Simulation summary

a CdPb2S3(100) slab [#44] (4.2 Å slab) was studied in HSE, where its ionization energy equals 5.57 eV. a Sn2PbK2Se4(010) slab [#12] (4.2 Å slab) was studied in HISS+SOC, where its ionization energy equals 5.24 eV. a Fr4OCl2(100) slab [#139] (8.7 Å slab) was studied in r²SCAN, where its ionization energy equals 1.91 eV. Within DFT-LDA, the (100) surface of Mo2RuTe4 [P-1] (13.8 Å film) is found to have an ionization energy of 4.82 eV.